First-principles data

amorphous SiO2 surface with an OH density of 4.1 nm⁻², reaction [C2H3O2]* + Mo(NtBu)2(NMe2)2 → NMe2* + [C2H3O2]Mo(NtBu)2(NMe2) (Mo(NtBu)2(NMe2)2 = bis(tert-butylimido)bis(dimethylamido)molybdenum) at a full inhibitor layer of acetic acid (bound by AcOH + OH* → C2H3O2* + H2O; 3.4 per nm²), less one molecule per cell,, 1.45 nm² supercell | r2SCAN+rVV10 (remark: not checked against measurements; an unconfirmed saddle; one patch of a glass that a learned potential made; the slab has a lower form) | E_TS relative to the separated reactants: -0.02 eV | activation barrier from the adsorbed state: 0.93 eV